First-principles data

PBE run on dhcp La (No. 194), (10-12) surface finished: surface energy = 0.73 J/m²